First-principles data

compound; system; theory; remark; result
gaseous Mn(allyl); name: (allyl)manganese; binary-encounter-Bethe (BEB) theory on G0W0 levels//ωB97X-D3(BJ); not checked against measurements; "maximum total electron ionization cross section σ_max 12.4 Å²; electron energy E_max at peak ionization cross section 72 eV"
gaseous PO2Br; name: bromodioxophosphorus; binary-encounter-Bethe (BEB) theory on Hartree-Fock orbitals with an ωB97M-V threshold; this method missed its lab check; maximum total electron ionization cross section σ_max 8.05 Å²